Ti₂CoAl₅ [P4/mmm]; DFT (LDA) (remark: doubtful: the smearing may have much effect on the result); largest on-site spin moment: 0.000 Bohr magnetons
Zr₂TiVS₈ [P-3m1], under 1 GPa; r²SCAN+D3(BJ); largest on-site spin moment: 1.309 Bohr magnetons
C₁₀H₂₄Cu₂N₄O₈ [P-1], under 0.5 GPa; PBEsol+U+SOC (remark: not the ground state); largest on-site spin moment: 0.665 Bohr magnetons; largest orbital moment magnitude on any atom: 0.075 Bohr magnetons
VPt₂S₆ [R-3], magnetic ordering: ferromagnetic; HISS (remark: doubtful: the run may have ended in a false, metastable or unconverged electronic or spin state); largest on-site spin moment: 1.796 Bohr magnetons
CdZnCr₃O₈ [P6₃mc]; PBE+U; largest on-site spin moment: 2.300 Bohr magnetons
ordered Mg₀.₅Hg₀.₅MnTe₂ [R3m]; PBE0 (remark: not the ground state); largest on-site spin moment: 4.698 Bohr magnetons
matlockite-type GdOCl, uniaxially strained by +3% along [001]; B3LYP; largest on-site spin moment: 6.841 Bohr magnetons
W₃FeS₄ [P-1]; DFT (r2SCAN); largest on-site spin moment: 3.334 Bohr magnetons